Simulation summary

La4CoBi2 intermetallic (I4/mmm) by SevenNet-l3i5 (machine-learned potential) (remark: without LO-TO splitting) → highest Γ-point phonon frequency 140 1/cm
Ag4AlSnSb2 (P-4m2) by HSE → N(E) within ~0.2 eV of EF 0.238 states/eV per atom
Be2CuInTe4 (I-42m) by HSE → computed smallest valence-to-conduction band gap at the same k-point 2.142 eV, polycrystalline shear modulus in the Voigt-Reuss-Hill approximation 29.20 GPa, Young's modulus (Voigt–Reuss–Hill average) 74.42 GPa, elastic stiffness coefficient c11 78.73 GPa, elastic stiffness coefficient c12 38.90 GPa, elastic stiffness coefficient c13 42.98 GPa
C8H5ClN4 (P-1), at a pressure of 3 GPa by vdW-DF3-opt2 → atomic volume 9.2 Å^3/atom
Ti4Mo3 intermetallic (I4/mmm), using the V4Mo3 cell parameters by r²SCAN → computed band gap Eg 0.00 eV
Ni4CuSn intermetallic (C2/m) by GGA-PBEsol → atomic volume 11.9 Å^3/atom
ordered Mg0.4Hg0.2Zn0.4Te (I-4m2) by r²SCAN → formation enthalpy -0.67 eV per atom
Pb3SeTe2 (I4/mmm) by HSE → computed band gap Eg 0.74 eV
Al2GeSe (I-42d), (001) in-plane biaxial strain of -2.4% by SevenNet-0 (machine-learned potential) → elastic strain energy 5.394 meV/atom, mean in-plane stress (negative in compression) -1.519 GPa
C14H14N4O4 (P-1), +3% biaxial strain in the (001) plane by DD-r²SCANH → computed smallest valence-to-conduction band gap at the same k-point 4.899 eV
zirconium niobium titanium germanide Zr3NbTi2Ge4 (Amm2) by r²SCAN → reflectance (589 nm) 49.32 %, refractive index at 589 nm 3.468, Im(ñ) at 589 nm 2.722, refractive index at 193 nm 2.163, Im(ñ) at 193 nm 2.574
CFN (Imm2), at a pressure of 1 GPa by B1WC → computed band gap Eg 7.40 eV
GaAl4B3Sb8 (Cm) by GGA-PBEsol → formation enthalpy 0.23 eV per atom
Sc4InN5 (I4/m) by GGA-PBEsol → orientationally averaged effective hole mass (harmonic average) 0.433 mₑ
TaCo2 intermetallic (C2/m) by r²SCAN (remark: doubtful: it relaxed to a cell whose proportions differ from the given one's by over 8%) → total magnetic moment per atom 0.47 μB/atom
calcium hafnium oxide Ca2Hf7O16 (R-3) by r²SCAN → formation enthalpy -3.86 eV per atom